Computed values

## InB5N6 (Cm)
MACE-MPA-0 (machine-learned potential) results
formation energy per atom: -0.74 eV atom⁻¹

## InTe (P-6m2), free-standing 2D crystal, 1 monolayer
optB86b-vdW results
remark: doubtful: it includes the strain energy of another functional's geometry
formation energy per atom: -0.21 eV atom⁻¹